compound; system; theory; remark; impurity segregation energy from substitutional solution in bulk aluminum, energetically most favourable site (negative if bound) [eV]
Si impurity at a Σ19 [11̄0](331) symmetric tilt GB in fcc Al; area per solute atom of 0.87 nm²; PBEsol; the same calculation in r2SCAN missed its lab check; -0.26